Computed values

When a Y atom (bonded to 15 C) of gaseous tris(cyclopentadienyl)yttrium (YCp3) (isolated molecule) is calculated with RPBE ΔSCF on r²SCAN+rVV10 geometries (remark: its lab check passed, but lacked some of these elements; its calibration, in a metal, may not carry over; less sure for a transition metal in a compound), the Y 3d5/2 binding energy (referenced to the vacuum level, calibrated to one measured line) is 162.52 eV.

We ran PBEsol ΔSCF on r²SCAN+rVV10 geometries on a surface Y atom (bonded to 5 O, and to 2 C of the adsorbate; 1.6 Å below the adsorbate-free surface's top heavy atom) beside the adsorbed product of the step OH* + aniline → NHPh* + H2O on hydroxylated bixbyite Y2O3(111) substrate with 3.1 × 10¹⁴ bridging OH groups/cm² (areal coverage of 0.52 per square nanometer) (remark: its lab check passed, but had no case like this; its calibration, in a metal, may not carry over; the product may have lower forms; less sure for a transition metal in a compound) and found that its yttrium 3d5/2 ionisation energy referred to the adsorbate-free surface's vacuum level after calibration against a single measured line is 160.03 eV.

We ran HSE06 ΔSCF on r²SCAN+rVV10 geometries on a Y atom (bonded to 15 C) of gaseous tris(methylcyclopentadienyl)yttrium (Y(MeCp)3) (isolated gas-phase molecule) (remark: its lab check passed, but lacked some of these elements; its calibration, in a metal, may not carry over; less sure for a transition metal in a compound) and found that its Y 3d5/2 binding energy (referenced to the vacuum level, calibrated to one measured line) is 162.37 eV.